When P2 Pt3 S8 (space group P-3m1, trigonal) is calculated with HSE06 hybrid DFT, the average volume per atom is 26.8 Å^3/atom.

When Hf15 Ir16 La8 Pt1 (space group P-4m2, tetragonal) is calculated with r2SCAN meta-GGA, the average volume per atom is 22.2 Å^3/atom.